With PBE+D3(BJ), we obtain for a sheet of Hg2AsI [R3m] (3 layers) (remark: doubtful) an electron affinity of 3.68 eV.